Computed values

Calculations on the monoclinic I₃InSn(110) surface (#12) (8.6 Å thick film) with HSE06 yield a theoretical lowest direct bandgap of 2.743 eV.

Calculations on the tetragonal Pb₃S₄SeSn₂(100) surface (#107) (6.2 Å thick film) with HISS+SOC (remark: doubtful: the cells may differ in a second way, such as a distortion that only some of them made, so their differences needn't come from the stated change) yield an E_vac − E_CBM of 3.9 eV.

With r²SCAN, we obtain for the orthorhombic Cu₂GeHgSe₂Te₂(110) surface (#42) (6.0 Å thick film) a theoretical lowest direct bandgap of 0.862 eV.

Calculations on Al3B2As5 (I-4m2) with r2SCAN+D3(BJ) yield a theoretical largest energy gap near the Fermi level of 0.845 eV and a theoretical HOMO-LUMO energy gap ΔEHL of 0.845 eV.

With MACE-MPA-0 (machine-learned potential), we obtain for tetragonal O₁₀P₂TaV (#99) a G_Hill of 50.87 GPa, an isotropic Young's modulus in the Voigt–Reuss–Hill (VRH) scheme of 126.8 GPa, a highest zone-center phonon frequency of the computed cell of 1089 cm⁻¹, a ν (Hill average) of 0.246, a longitudinal wave velocity of the polycrystalline aggregate of 5.864 km s⁻¹ and a transverse wave speed cT in a polycrystalline solid of 3.402 km s⁻¹.

Calculations on the tetragonal Br₂Cr(001) surface (#136) (3.7 Å thick film) with PBEsol+U yield an E_vac − E_CBM of 5.2 eV.

With PBEsol, we obtain for the tetragonal Ag₈Ge(100) surface (#139) (17.2 Å thick film) a theoretical Eg of 0.0 eV.

Calculations on a Cu substitutional on Al in cubic Al₁₂W (#204) (sublattice concentration 1/48) with PBEsol (remark: doubtful) yield a ΔE_sub of 0.4 eV.

With r2SCAN+SOC, we obtain for the (100) surface of Cu2HfS2Se (C2/m) (9.2 Å film) (remark: doubtful: it includes the strain energy of another functional's geometry) a surface energy per unit area of 0.3 J/m².

With r²SCAN, we obtain for the neutral Ti vacancy (3-fold site) in rhombohedral CN₄Ti₈ (#166) (26-atom supercell) a mean outward NN displacement Δr around the defect of 0.081 Å and a max. displacement of host atoms of 0.123 Å.

With PBEsol, we obtain for a Cs substitutional on K (9-fold site) in Ruddlesden-Popper F₇K₃Ni₂ (sublattice concentration 1/6) (remark: not the ground state) a total spin moment ms of the cell of 8 Bohr magnetons and a maximum site-projected spin moment of 1.701 Bohr magnetons.

With PBEsol, we obtain for tetragonal GePb₄Te₅ (#79) a C33 of 100.7 GPa, a C44 of 12.48 GPa, a ν (Hill average) of 0.250, a longitudinal wave velocity of the polycrystalline aggregate of 3.090 km s⁻¹, a transverse wave speed cT in a polycrystalline solid of 1.784 km s⁻¹ and a Debye temperature from elastic constants of 185.5 K.